Simulation summary

- cubic Y2O3, H_i–H_i, charge 0, C1 symmetry, local vibrational mode: the 3rd highest of 6: r2SCAN (remark: the structure may be metastable in r2SCAN) harmonic wavenumber ν̃ 1140 cm^-1, harmonic vibrational frequency of the doubly deuterated defect (both H → D) 818 cm^-1
- Ge dangling bond with three Ge back-bonds in the near-interface region of Ge(110) covered by GeO2, at a depth of 0.9 Å in the Ge from interface 1: HSE06 (remark: one site in one model; one charge is only metastable; this method failed its lab check on Si and SiC) +1/0 trap level above the germanium valence band edge -0.23 eV, CTL (+1/0) depth below the Ge CBM 0.89 eV, E(+1/0) − E_V, with E_V of amorphous GeO2 2.97 eV, E_C − E_t (+1/0, a-GeO2) 2.22 eV
- reaction Zr(cyclo[CCHCHCHCH])(CH3)2(Cp)* → Zr(CH3)2(Cp)* + cyclo[CCHCHCHCH]* on Si-terminated ZrSi2(021) (axes c < a < b): rev-vdW-DF2 (remark: this method missed its lab check; the path may rise further; only an estimate, as no saddle converged) activation energy from the adsorbed reactant 1.42 eV
- W (space group Im-3m), Mo impurity on the (110) surface, unreconstructed vicinal (5 4 -1) surface, steps along [1-11], terrace width 11.6 Å, one Mo per 8.2 Å of step length, Mo substituting for a surface-layer W atom at the foot of the step: r2SCAN+rVV10 on rescaled PBEsol geometries magnetic moment on the Mo atom 0.0 Bohr magnetons
- O dangling bond (backed by two Hf) with F in place of the O near the interface of amorphous HfO2 on monolayer WS2, distance from interface 2 into the amorphous HfO2: 1.4 Å: HISS (remark: one site in one model; shallow levels aren't counted) stable charge state across the band gap of monolayer WS2 0.00 e
- parallel GaSe-type InS/ZrSe2 heterobilayer (InS on top) in AbC/BccB stacking, stacking notation starts at the bottom, capitals mark anions, common in-plane lattice imposed on the layers: HSE06 on r2SCAN+rVV10 geometries (remark: not checked against measurements) theoretical E_g 1.30 eV
- amorphous carbon-doped silicon oxide (SiCOH) with a methyl/Si molar ratio of one third (represented by Si30C10O55H30), reaction Si-O + CH3OH → Si-OCH3 + H-O of one molecule with one Si-O bond, one typical bond, r = 1.6 Å, θ(Si–O–Si) = 147°, nearest neighbors of attacked Si: 4 O, of leaving O: 2 Si: r2SCAN on r2SCAN+rVV10 geometries (remark: barely checked against measurements; the glass is a bond-switching model; probably about 0.2 eV too low, to judge by coupled cluster on molecules; leaves out any barrier to the bond's final parting) E_TS (vs. free gas + empty glass) 2.02 eV, activation energy relative to the molecule's lowest-energy state next to the bond 2.07 eV
- bare (100) surface of MgO, ordered monolayer of the alcohol C18H38O (R-OH → RO* + H*, R = octadecyl, H* on a surface anion): optB88-vdW on rev-vdW-DF2 geometries (remark: this kind of calculation missed its lab check; at one density or more, protons moved, so the layer isn't quite the equation's product) most stable coverage by energy per molecule (among 3.25, 3.79 and 4.55) 4.55 molecules/nm²
- substitutional F at the O site in a-InGaZnO with In:Ga:Zn = 2:3:1, charge -1, as a fluoride ion, with two electrons trapped near it, with F bonded to Ga at 2.05 Å, In at 2.27 Å, In at 2.35 Å: r2SCAN (remark: a learned potential made the glass) highest harmonic wavenumber of the defect with the host atoms frozen 331 cm^-1, net atomic charge of that F from Bader analysis -0.81 e
- MoSi2 (space group I4/mmm), added Ta atom, having taken the site of one Mo, which it pushed off: r2SCAN magnetic moment on the Ta atom 0 Bohr magnetons, V_rel 30.3 Å³, shortest tantalum-silicon distance 2.50 Å, shortest tantalum-molybdenum distance 3.22 Å
- tetragonal TiSrO3, Ag_Ti defect, charge -2, spin 1/2, about Ci symmetry, nucleus: Ag with 6 O at 2.07 to 2.24 Å, part of the defect and with the most spin: HSE06 (remark: transition-metal guests' couplings missed their lab check; some of the distortion may be the host's own; the orbital term is left out, and may be large) isotropic hyperfine coupling constant of ¹⁰⁷Ag 89.9 MHz, axial component b of the ¹⁰⁷Ag hyperfine tensor (A_∥ = A_iso + 2b) -34.4 MHz
- reaction 10 Ti(CH3)Cl3(g) + Si2Cl6(g) + 5 H2(g) → TiSi2(s) + 9 TiCl4(g) + 10 CH4(g): ωB97M(2) with measured sublimation enthalpies and rev-vdW-DF2's formation energy of the solid (remark: the same calculation in ωB97M-V missed its lab check) ΔH_rxn(298 K) -10.51 eV
- Si(110) covered with hydrogen except at the reacting site, band of the Si-H stretch of SiH bonded to three Si (one mode per cell) beside the reacting site before the step Si2H6(g) → SiH3* + SiH3* (at two bonded surface atoms (bare Si and bare Ge)), 1.3 nm² supercell: rev-vdW-DF2 (remark: not checked against measurements) infrared intensity per cell for polarization perpendicular to the surface 10 km/mol
- H3PO4-mediated Si–N bond breaking with H3O⁺ participation in the SiF3-N(SiH3)2 cluster model of SiN_x in aqueous media, associative route in 1 M pre-associated etchant with 3 extra explicit solvent waters: ωB97M-V/SMD//B3LYP-D4 (remark: this method missed its lab check) electronic energy ΔE of the prereaction complex referenced to the free reactants -37.2 kJ/mol, ΔE‡_el (separated reactants → TS1, Si-O bond formation) -37.3 kJ/mol, electronic energy of the second transition state (hydrogen transfer) with respect to the isolated reactants -24.6 kJ/mol, E_elec(TS3, Si–N cleavage) − ΣE_elec(isolated reactants) -32.4 kJ/mol
- amorphous In-Ga oxide (In:Ga = 1:2), O atom (of a hydroxyl; neighbours Ga at 2.08 Å (which has 5 O), Ga at 2.13 Å (5 O), In at 2.20 Å (6 O); H at 1.000 Å; 1.0 Å from the defect) at interstitial H (charge +1; as a hydroxyl; nearest metals In at 2.5 Å, In at 2.5 Å, In at 2.7 Å, Ga at 2.7 Å and Ga at 2.7 Å): r2SCAN with half a core hole (remark: such values missed their lab check; a learned potential made the glass) shift in the O K-edge absorption threshold with respect to the same atom without the defect 1.63 eV, O K-edge NEXAFS centroid shift referenced to the same atom without the defect 1.23 eV
- Al(CH3CH(CH2)CH3)2(iPr-amd) adsorbed on Al-terminated NiAl(100), iPr-amd: N,N'-diisopropylacetamidinate: detailed balance with unit sticking on rev-vdW-DF2 (remark: this method missed its lab check on binding energies) log₁₀ of the desorption rate coefficient in s⁻¹ at 200 °C 0.8, log₁₀ of the desorption rate coefficient in s⁻¹ at 300 °C 4.6, log₁₀ of the desorption rate coefficient in s⁻¹ at 400 °C 7.2
- adsorbate-free hexagonal La2O3(0001) surface, reaction La* + WCl6(g) → [1 W in La's place, with 3 Cl adsorbed]* + LaCl3(g) at a top La atom (originally bonded to 6 O), surface unit cell of 1.20 nm²: HSE06-D3(BJ)//r2SCAN+rVV10 (remark: not checked against measurements) reaction energy for the conversion step -6.35 eV
- RuAl(110) with 1.0 F per nm² on its terrace, etch step *RuF4 + *F → RuF5(g) (the Ru is an adatom, and takes F from the terrace), 1.00 nm² cell: RPBE//r2SCAN+rVV10 (remark: not checked against measurements; its electronic state is in doubt; r2SCAN+rVV10's magnetism here may be an artefact) reaction energy to the adsorbed product in its most stable configuration found 0.81 eV
- intermediate 2 of the Si(OSiH3)(OH)2-OH + H2PO4⁻ reaction in water (Si–O scission, cluster model of SiO2), 3 further explicit waters, etchant at 1 mol/L, associative path; at this point: adduct: B3LYP-D4/C-PCM length of the Si–O bond to the leaving group 2.010 Å
- interstitial oxygen in amorphous In2O3, where, in charge state 0, a peroxide bond joins an O with 2.12 and 2.20 Å bonds to In and an O with 2.17 and 2.21 Å bonds to In, E_F at the conduction band bottom, referenced to half the energy of O2: DD-PBE0 (remark: a learned potential made the glass; not checked against measurements, and a related check on crystals missed; one site in one model; includes a lasting rearrangement of the glass) defect formation energy, q = -2 -0.94 eV
- β-Si3N4(0001) with 6.0 NH2 and 6.0 NH per nm², etch step (*N)2(*NH)Si(OH) + H2O(g) + NH3(g) → (*N)(*NH)Si(OH)2 + *NH + NH3(g) (H2O breaking the Si-N back bond (to *N), with NH3 as the proton's relay), 1.50 nm² cell: transition-state theory on HSE06-D3(BJ)//r2SCAN+rVV10 (remark: r2SCAN+rVV10 missed its lab check on barriers) log base 10 of the per-second reaction rate constant of the adsorbed species at 25 °C -28.6, log base 10 of the per-second reaction rate constant of the adsorbed species at 250 °C -11.4, log base 10 of the per-second reaction rate constant of the adsorbed species at 600 °C -2.2
- amorphous indium gallium zinc oxide with an atomic ratio of In:Ga:Zn = 2:1:3, In atom (bonded to 6 O; 2.48 Å from the defect) at interstitial H (charge +1; as a hydroxyl; nearest metals In at 2.5 Å, Zn at 2.6 Å, In at 2.6 Å, Zn at 2.7 Å and Zn at 2.8 Å): r2SCAN (remark: such values missed their lab check, which had only other elements; a learned potential made the glass) indium-115 quadrupolar coupling C_Q -162 MHz, asymmetry parameter η of the electric field gradient tensor 0.38
- bare Co(0001), reaction WF6 → WF5* + F* (dissociative adsorption), 0.84 nm² cell: rev-vdW-DF2//r2SCAN+rVV10 (remark: r2SCAN+rVV10 missed its lab check on barriers; a higher saddle may lie on the way; the saddle covers only a later part of the step; the saddle covers only part of the step) reverse activation energy 0.20 eV
- single Zr_Mo defect on a site 4.0 Å under the stepped (321) surface of Mo: RPBE on rescaled rev-vdW-DF2 geometries (remark: the same calculation in rev-vdW-DF2 missed its lab check on pure metals) E_f(Zr_Mo) with respect to solid Zr and Mo -0.15 eV